First-principles data

At the TASK level, a vacant O site with 2 N occupying 2 adjacent O sites, near the amorphous HfO2/amorphous SiO2 interface (1.2 Å from interface 1 on the amorphous HfO2 side) (remark: one site in one model; a nearby site is lower; a lower state of another sort isn't counted; the same calculation in HSE06 missed its lab check) shows a Fermi level above the amorphous HfO2 VBM at which charge states 0 and -1 have equal formation energy of 3.83 eV.
According to HSE06, O interstitial near the amorphous HfO2/amorphous Al2O3 interface (5.1 Å inside a-Al2O3 from interface 2, coordinated by 2 O (q = +2) or 3 Al (q = -2)) (remark: one site in one model; a metastable level; the defect moves or rebonds away from this site; this method missed its lab check) has a Fermi level above the amorphous HfO2 VBM at which charge states 0 and -1 have equal formation energy of 2.07 eV, a thermodynamic transition level (0/-1), energy below the conduction band minimum of amorphous HfO2 of 3.49 eV, a Fermi level above the amorphous Al2O3 VBM at which charge states 0 and -1 have equal formation energy of 1.93 eV and a thermodynamic transition level (0/-1), energy below the conduction band minimum of amorphous Al2O3 of 3.51 eV.